Computed values

RbSn2F5 in Fmm2
functional: r²SCAN+rVV10
net magnetic moment μ: 0.00 Bohr magnetons per atom